Simulation summary

crystal & symmetry & case & method & remark & result \\
\hline
MgPt4Ni2Pd2 & Imm2 & - & HSE06 & doubtful & volume 14.6 Å3/atom \\
(100)-oriented SrIrCoB2 surface & I-4m2 & thickness t = 5.6 Å & PET-OMat-S (machine-learned potential) & - & surface energy γ 1.83 J m⁻² \\